Crystal  Case  Method  Remark  Result
gaseous Y(OH)(OiPr)2  name: hydroxodiisopropoxoyttrium  r²SCAN-D4//ωB97X-D3(BJ)  not checked against measurements  IP_vert 8.30 eV; adiabatic ionisation energy 8.18 eV; vertical electron affinity (VEA) 0.36 eV; adiabatic electron affinity 0.56 eV; vertical electron detachment energy of the anion 0.71 eV
hydroxylated monoclinic HfO2 (001) slab, 7.6 bridging OH per nm²  etch step *Hf + *OH + HF(g) + HF(g) → *Hf-F + HF(g) + H2O(g) (HF turning OH into H2O, with a second HF as the proton's relay), A = 1.06 nm² per surface cell  rev-vdW-DF2//r²SCAN+rVV10  not checked against measurements  combined adsorption energy of the two reactant molecules before reaction (negative = exothermic) -1.21 eV; overall reaction energy, separated reactants to separated products 0.11 eV; ΔE_rxn (separated reactants → separated products, most favourable site found) -0.43 eV; ΔE_rxn (separated reactants → adsorbed products, before desorption) -1.63 eV
gas-phase ligand-exchange reaction VOCl3 + SiH(CH3)3 → VH(O)Cl2 + SiCl(CH3)3  -  r²SCAN-D4//ωB97X-D3(BJ)  not checked against measurements  ΔHr(T = 298 K) 34.5 kJ mol⁻¹
the reaction CF3* → CF2* + F* on Ir(100)  -  optB88-vdW//rev-vdW-DF2  not checked against measurements  reaction energy for separately adsorbed reactants and products -0.39 eV